DFT results

1. threefold-coordinated Si with two O and one Si neighbours and an unpaired dangling bond, near the SiO2/Si(111) interface, 1.4 Å into the amorphous SiO2 from interface 1, total charge 0, reaction: Si• + H2O → Si-OH + H: LC-ωPBE (remark: one path at one site in one model; the bonds that change differ from those named; the released atom ends up bonded, not free; an end point may not be fully relaxed; only one step of a longer route, starting from an intermediate; not checked against measurements) energy of the transition state relative to the neutral dangling bond alone and H2O in the gas -0.17 eV